Calculated properties

1. amorphous SiO2 with 4.1 OH per nm², reaction (O)2Zr(C5H5)(NMe2)* + H2O → (O)2Zr(C5H5)(OH)* + HNMe2 (co-reactant's ligand exchange; following O-H* + ZrCp(NMe2)3 → O-Zr(C5H5)(NMe2)2* + HNMe2 and then O-H* + O-Zr(C5H5)(NMe2)2* → (O)2Zr(C5H5)(NMe2)* + HNMe2; the grafted Zr is bonded to two O of the surface), 1.45 nm² cell: r2SCAN+rVV10 (remark: one patch of a glass that a learned potential made; the reference surface relaxed to a lower form) Hirshfeld charge of the reacting N atom (at the transition state) -0.21 e, Hirshfeld charge of the reacting O atom (at the transition state) -0.30 e, Hirshfeld charge of the reacting H atom (at the transition state) 0.08 e, highest occupied level of the slab (after the step, with any gaseous product gone, relative to vacuum) -6.37 eV, lowest unoccupied level of the slab (after the step, with any gaseous product gone, relative to vacuum) -1.40 eV